* rhombohedral Zr8O3N2 (R-3m), spin-orbit: if heavy: phonons alone in r2SCAN, at 300 K phonon contribution to the electrical resistivity at 300 K 118.35 μΩ cm, electron mean free path λ at 300 K (r2SCAN, with any SOC correction) 2.6 nm